Calculated properties

- interstitial H near the interface of HfO2/SiO2 on Si(110), 1.2 Å into the Si from interface 1, the upper (110) face of Si against SiO2, bonded to 1 O at charge +1, bonded to 1 Si at charge -1: HISS (remark: one site in one model; its depth differs with its charge; the same calculation in HSE06 missed its lab check) transition level above valence band of Si (+1/-1) 1.10 eV